| crystal | space group | system | functional | remark | result |
|---|---|---|---|---|---|
| Hf2Co2Zn | - | film, in (010) orientation,, thickness ≈ 10 Å, indices referred to the ordered cell | HSE | - | calculated VBM–CBM gap 0.00 eV |
| Y6Ge2Se3S | P-1 | neutral Ge vacancy, 36-atom cell, from the pure elements | HSE | doubtful: it includes the strain energy of another functional's geometry | formation energy E_f 2.87 eV |